Calculated properties

a-GaZnO (Ga:Zn = 1:5), O atom (bonded to 4 Zn; 3.14 Å from the defect) at interstitial H (charge +1; as a hydroxyl; nearest metals Zn at 2.3 Å, Zn at 2.4 Å, Zn at 2.4 Å, Ga at 2.6 Å and Zn at 3.1 Å) by HSE06 on r2SCAN geometries (remark: such values missed their lab check; a learned potential made the glass; includes a lasting rearrangement of the glass) -> ¹⁷O QCC (C_Q) 1.05 MHz
amorphous Ta75Si25 with one Ta atom replaced by Pt, mean across local environments, one per site by PBEsol on r2SCAN geometries (remark: not checked against measurements; a learned potential made the glass; sites were chosen for an easy hop of the host's atom) -> binding energy with an adjacent tantalum vacancy, positive when binding is favorable 0.14 eV, barrier to jump into a neighbouring Ta vacancy 0.89 eV, ΔQ relative to Ta self-diffusion (ΔE_m − E_b, vacancy mechanism, E_b > 0 for attraction) 0.36 eV
germanium, Nb on a lattice site, at the experimental lattice, charge -1, S = 1, approximate Td symmetry by HSE06 -> total spin-up minus spin-down population of the Ge atoms 0.37 electrons, total spin-up minus spin-down population of the Nb atoms 1.63 electrons
IGZO (P2/m), Ir on the Ga site, Ga and Zn ordered in rows, charge 0, spin 1, about Cs symmetry, nucleus: Ga with 5 O at 1.86 to 2.21 Å, 3.39 Å from the atom with the most spin, mean of 2 alike by PBEsol on HSE06 geometries (remark: the isotropic part lacks core polarization) -> isotropic hyperfine parameter a(⁶⁹Ga) 69.9 MHz, anisotropic part (A∥ − a_iso)/2 of the ⁶⁹Ga hyperfine interaction 2.91 MHz
bare (010) β-Ga2O3, C atom (in C2H6Al; bonded to 3 H and Al, and to Ga of the surface) of reacted AlMe3 (split into C2H6Al (on Ga and O) and CH3 (on Ga)), θ = 0.73 nm⁻² by r2SCAN ΔSCF on r2SCAN+rVV10 geometries (remark: not checked against measurements; the surface is metastable, as it has a lower form; other products may be lower) -> C 1s core-electron binding energy shift (ΔCEBE) relative to C attached to 3 H and Al in an isolated Al(CH3)3 molecule 1.19 eV, C 1s BE shift (initial-state only, vs. C bound to 3 H and Al in Me3Al gas) 2.64 eV, relaxation part of the C 1s core-level binding-energy shift relative to C with 3 H and Al neighbors in isolated gas-phase trimethylaluminum -1.45 eV
a single Ni adatom on monolayer MoS2 under 3% of biaxial tension by PBEsol (remark: the same calculation in r2SCAN+rVV10 missed its lab check on metal adatoms) -> E_ad, free-atom reference (negative for exothermic adsorption) -4.155 eV
chlorinated monoclinic HfO2(-111), with 9.2 Cl per nm², reaction Hf* + 4 Cl* + 2 CNCH3(g) → Hf vacancy + HfCl4(CNCH3)2(g) at a top Hf atom (originally bonded to 4 O and 3 Cl), 1.31 nm² cell by RPBE//r2SCAN+rVV10 (remark: not checked against measurements; includes the strain of a crowded layer; may include a rearrangement of the surface) -> overall reaction energy per atom removed -3.34 eV
interfacial N dangling bond backed by two Ga and one Al, with F added, in Si3N4 on the polar faces of Al0.25Ga0.75N, Si3N4/Al0.25Ga0.75N interface 2, nitrogen-polar (000-1) orientation of the Al0.25Ga0.75N, 1.1 Å into the Al0.25Ga0.75N by HSE06 (remark: one site in one model; the passivant doesn't stay bonded at the defect; the defect moves or rebonds away from this site; its depth differs with its charge) -> M_tot (spin) for charge state -1 1 μB, shortest bond length of the F atom, to Al, charge state -1 1.733 Å, IAO partial charge on F (charge state -1) -0.59 e, largest Hirshfeld-projected spin on any one atom, an N atom, charge state -1 0.64 μB
a 4-atom In cluster on bare Si(100), with buckled dimers (p(2×2)), lowest form found, unreacted with the surface by HSE06+D3(BJ)//r2SCAN+rVV10 (remark: the same calculation in r2SCAN+rVV10 missed its lab check; the flat form isn't level) -> energy per atom to break the cluster up completely into isolated adatoms on the surface 0.32 eV, cluster binding energy per atom with respect to atoms in vacuum (> 0 if bound) 3.00 eV, reaction energy for dissociation into adsorbed fragments of 2 and 2 atoms -0.29 eV
a-InGaO (In:Ga = 3:1), O atom (bonded to 2 In and 1 Ga at 1.95 to 2.09 Å), melt-quench model no. 8, without defects by r2SCAN with semicore states (remark: such values missed their lab check; a learned potential made the glass) -> ¹⁷O QCC (C_Q) 4.00 MHz
a-InZnO (In:Zn = 2:1), O atom (bonded to 2 In and 1 Zn; 2.87 Å from the defect) at an O vacancy holding two H (charge +2; as one H on metal and a hydroxyl; the missing O was bonded to 4 In; nearest metals In at 1.9 Å, In at 2.4 Å, In at 2.5 Å, In at 2.9 Å and Zn at 3.5 Å) by LAK on r2SCAN geometries (remark: such values missed their lab check; a learned potential made the glass) -> ¹⁷O QCC (C_Q) 4.93 MHz
PtCl2(CO)2/PtSi(011) (b < a < c setting, Si-terminated) with 15.8 Si/nm² preadsorbed, slab area 1.58 × 10⁻¹⁴ cm² per cell by rev-vdW-DF2 (remark: this method missed its lab check on clean surfaces; the surface itself rearranges; an adsorbed state may be short-lived; the search may have missed a lower arrangement of the layer) -> adsorption energy (negative values indicate binding) -1.49 eV
a-In–Ga–Zn–O with cation ratio In:Ga:Zn = 10:1:1, In atom (bonded to 6 O; 3.56 Å from the defect) at interstitial H (charge +1; as a hydroxyl; nearest metals Zn at 2.5 Å, In at 2.7 Å, In at 2.8 Å, In at 2.8 Å and In at 3.4 Å) by LAK on r2SCAN geometries (remark: such values missed their lab check, which had only other elements; a learned potential made the glass) -> C_Q(¹¹⁵In) 240 MHz
surface reaction CCH2CHCCCHCHC(ads) + O(ads) → CCHCHCCCHCHC(ads) + OH(ads) on Ir(100) by RPBE//rev-vdW-DF2 (remark: not checked against measurements) -> reaction energy with each species adsorbed separately -0.13 eV
N at a subsurface interstitial site of Ru(10-11), most favorable subsurface site in the 2.15–4.3 Å depth range for the most weakly adsorbed atom at a coverage of 10.6 N atoms per nm² (7 per supercell), the rest left on the surface by rev-vdW-DF2 -> Δr_max of the host atoms (due to all N in the cell) 0.31 Å, lattice distortion energy of the host per cell, induced by all N atoms together 2.18 eV
an isolated pair of neutral Tc and Re atoms, lowest electronic state found, head-on collision, by centre-of-mass energy by scalar-relativistic MP2 (remark: not checked against measurements; lacks spin-orbit coupling, which matters here; far from CCSD(T), as second order isn't enough) -> closest-approach distance at 10 eV 1.497 Å
3C-SiC:Se (F-43m, [Se] = 1.5×10²¹ cm⁻³, 3.12% of Si sites), periodic doping, neutral charge state, lattice vectors held at pristine r2SCAN values, -43m symmetry at the dopant, SOC off by LAK on r2SCAN geometries (remark: the same calculation in HSE06 missed its lab check; another form is close in energy, and other methods may prefer it) -> calculated ΔE_g on doping (host-like band edges) -0.135 eV
amorphous In-Ga-Zn oxide (In:Ga:Zn = 3:2:1), O atom (bonded to 1 In, 1 Ga and 1 Zn; 3.26 Å from the defect) at an O vacancy holding one H (charge +1; as H on metal; the missing O was bonded to 1 In, 1 Ga and 1 Zn; nearest metals Ga at 1.8 Å, Zn at 1.9 Å, In at 2.3 Å, Ga at 3.2 Å and Ga at 3.5 Å) by LAK on r2SCAN geometries (remark: such values missed their lab check; a learned potential made the glass) -> ¹⁷O QCC (C_Q) 3.61 MHz
polar orthorhombic (Pca21) HfO2 with Se on 3.12% of the anion sites, stress-free, Hf32O62Se2 cell, uniform polarization reversal through the tetragonal structure by HSE06 on r2SCAN+rVV10 geometries (remark: not checked against measurements; the tetragonal structure is distorted) -> ferroelectric switching barrier 91.0 meV per formula unit
CpRh(COD)* -> CpRh(cyclo[CCH2CH2CHCHCH2CH2CH])* + H* on rhodium(100), cod: 1,5-cyclooctadiene by harmonic transition-state theory on RPBE//rev-vdW-DF2 (remark: only an estimate, as no saddle converged) -> log10 k_fwd (s⁻¹) at 200 °C 3.3, log10 k_fwd (s⁻¹) at 300 °C 4.8, log10 k_fwd (s⁻¹) at 400 °C 5.9, log10 of the reactive sticking coefficient at 300 °C -10.3
C-type yttrium(III) oxide, N on the O site complexed with a vacant Y site, charge +2, C1 symmetry, local vibrational mode: the 2nd highest of 3, an asymmetric O-N-O stretch by RPBE at r2SCAN's lattice (remark: its lab check passed, but had no case like this) -> harmonic wavenumber 1175 cm-1
amorphous-phase GeS2, reaction S-S + HCl → S-Cl + H-S of one molecule with one S-S bond, scissile homonuclear S–S bond of 2.05 Å, picked for low TS energy, attacked S bound to 1 S and 1 Ge, leaving S bound to 1 S and 1 Ge at an angle of 100° to the bond by r2SCAN on r2SCAN+rVV10 geometries (remark: barely checked against measurements; a learned potential made the glass; probably about 0.2 eV too low, to judge by coupled cluster on molecules; the highest of 2 saddles; the attacked bond doesn't fully break) -> reaction barrier measured from the free molecule and the empty glass 1.62 eV, activation barrier ΔE‡ referenced to the molecule's most stable precursor state at the bond 1.54 eV
alpha-aluminium oxide (R-3c), Ca on the Al site complexed with Cl on the O site, charge +1, spin 1/2, about C1 symmetry, nucleus: Al with 6 O at 1.80 to 2.04 Å, 2.01 Å from the atom with the most spin by DD-PBE0 on HSE06 geometries (remark: the isotropic part lacks core polarization) -> isotropic component of the aluminum-27 hyperfine interaction -14.5 MHz, axial part b of the aluminum-27 hyperfine interaction (A∥ = A_iso + 2b) 0.57 MHz
Ge4SeS3 (P-1), Ga on the Ge site, chemically ordered alloy, 2i position bonded to 3 sulfur atoms at 2.44 Å on average, referenced to the pure elemental phases by HSE06 (remark: not checked against measurements) -> E_form (E_F at midgap) -0.25 eV, equilibrium charge state for a mid-gap Fermi level -1 e, formation energy in the +1 charge state with the Fermi level at the valence band maximum -0.33 eV, formation energy in the 0 charge state with the Fermi level at the valence band maximum 0.01 eV, formation energy in the -1 charge state with the Fermi level at the valence band maximum 0.57 eV
a single Ag adatom at an A step (with a square microfacet) of Al(111) by transition-state theory on RPBE with r2SCAN+rVV10's prefactor (remark: the same calculation in r2SCAN+rVV10 missed its lab check on barriers) -> single-path rate of terrace migration by hopping at 25 °C 4.2e+10 s⁻¹
Hf0.5Zr0.5O2 (orthorhombic, (100) orientation) on SiO2 (amorphous), added F atom (bonded to 1 Zr at 2.07 Å and 1 Hf at 2.17 Å with an angle of 123°; 0.7 Å into the orthorhombic Hf0.5Zr0.5O2 from the interface) at an O vacancy with added F (charge +1; 0.7 Å into the orthorhombic Hf0.5Zr0.5O2 from the interface) in a stack by HSE06 (remark: one small model of the interface; the alloy is an ordered stand-in) -> ground-state F partial charge from intrinsic atomic orbitals -0.49 e
the reaction iPr-amd* → CH3CH(CH2)NC(CH3)NCH(CH3)CH3* + H* on Ni/Si-terminated NiSi(010) (axes b < a < c), iPr-amd: N,N'-diisopropylacetamidinate by rev-vdW-DF2 (remark: this method missed its lab check) -> transition-state energy relative to the adsorbed reactant 0.99 eV
bare GaN(10-10), ordered monolayer of the thiol C12H10S (R-SH → RS* + H*, R = biphenyl-4-yl, H* on a surface anion), 4.06 molecules per nm², 2 per cell by rev-vdW-DF2 (remark: this kind of calculation missed its lab check; such tilts were far too large) -> average chain tilt angle with respect to the surface normal 35 degrees
surface reaction NiHCl(ads) + H(ads) → NiCl(ads) + H2(ads) on Ni(111) by harmonic transition-state theory on rev-vdW-DF2 (remark: this method missed its lab check on barriers) -> log10 of the site-normalized forward rate constant in s⁻¹ at unit coverages, 200 °C 3.2, log10 of the site-normalized forward rate constant in s⁻¹ at unit coverages, 300 °C 5.1, log10 of the site-normalized forward rate constant in s⁻¹ at unit coverages, 400 °C 6.5, log10 of the reverse rate constant in s⁻¹ at 300 °C, per site at unit coverages 12.5
an O vacancy with added S near the interface of amorphous HfO2 on amorphous In2O3, 0.0 Å into the amorphous HfO2 from interface 1 by HSE06 (remark: one site in one model; a lower state of another sort isn't counted; a lower structure may be missing; not checked against measurements) -> S binding energy at fixed charge state q = +2 (free-atom reference, positive = bound) 1.82 eV, E_b(S) at E_F = E_C of a-In2O3 (vs. free S atom, E_b > 0 means bound) 2.43 eV
gaseous AlHMeCl, name: chlorohydrido(methyl)aluminium by binary-encounter-Bethe (BEB) theory on G0W0 levels//ωB97X-D3(BJ) (remark: this method missed its lab check) -> peak value of the total electron ionisation cross-section Q_ion 10.1 Å²
bare zinc-blende ZnS(110), etch step SF6(g) → F and SF5, at the surface (SF6 breaking its S-F bond), 1.22 nm² cell by r2SCAN+rVV10 (remark: not checked against measurements; a lower path may exist; no saddle was found; other bonds change too) -> intrinsic activation energy (relative to the adsorbed reactant) 1.82 eV, maximum energy climb along the reaction path, from any state to a later one 1.82 eV